First-principles data

According to HSE06, the boron–magnesium complex (B_{C}–Mg_{C}) in carbon (Fd-3m) (charge 0, spin 1/2, about Cs symmetry, nucleus: C with 4 C at 1.53 to 1.55 Å, 2.34 Å from the atom with the most spin, mean of 2 alike) has a principal ¹³C hyperfine coupling constant of smallest magnitude of 22.6 MHz, a middle principal component of the carbon-13 HFC tensor (ordered by magnitude) of 22.8 MHz, a largest-magnitude principal value of the ¹³C hyperfine tensor of 38.6 MHz and a core-polarization contribution to the ¹³C isotropic hyperfine coupling constant of -5.04 MHz.